formula, space group, method, remark, result
BaAg2VSe3S, P1, r2SCAN+rVV10, -, elastic constant (C24) 1.6 GPa; elastic constant (C25) -5.0 GPa; elastic constant (C26) -2.7 GPa; elastic constant (C34) 2.9 GPa; elastic constant (C35) -4.4 GPa; elastic constant (C36) -2.8 GPa
YFeSn2, P-1, r²SCAN, -, elastic constant (C45) -2.7 GPa; elastic constant (C46) -0.8 GPa; elastic constant (C56) 0.2 GPa
Ba2RhIn, Amm2, r²SCAN, elastically unstable, elastic constant (C11) 39.6 GPa; elastic constant (C12) 19.7 GPa; elastic constant (C13) 7.4 GPa; elastic constant (C22) 43.6 GPa; elastic constant (C23) 15.9 GPa; elastic constant (C33) 23.1 GPa
ZnSnP2O7, P-1, r²SCAN, -, elastic constant (C44) 42.8 GPa; elastic constant (C55) 15.9 GPa; elastic constant (C66) 27.6 GPa; elastic constant (C14) -3.4 GPa; elastic constant (C15) -11.4 GPa; elastic constant (C16) -6.3 GPa
Sr3Rh7Ga2, R-3m, r²SCAN, -, elastic constant (C11) 199 GPa; elastic constant (C12) 87.1 GPa; elastic constant (C13) 81.1 GPa; elastic constant (C33) 229 GPa; elastic constant (C44) 47.4 GPa; elastic constant (C14) 7.2 GPa
Sc8P3NS3, R-3m, r²SCAN, -, elastic constant (C11) 187 GPa; elastic constant (C12) 48.1 GPa; elastic constant (C13) 59.2 GPa; elastic constant (C33) 161 GPa; elastic constant (C44) 80.0 GPa; elastic constant (C14) -18.8 GPa
Sr4Ta2O9, P6_3/m, r²SCAN, -, elastic constant (C11) 182 GPa; elastic constant (C12) 88.2 GPa; elastic constant (C13) 59.1 GPa; elastic constant (C33) 116 GPa; elastic constant (C44) 42.8 GPa
Zn4Ta2O9, P-1, r²SCAN, -, elastic constant (C44) 52.8 GPa; elastic constant (C55) 66.2 GPa; elastic constant (C66) 61.8 GPa; elastic constant (C14) 13.3 GPa; elastic constant (C15) 17.0 GPa; elastic constant (C16) -3.4 GPa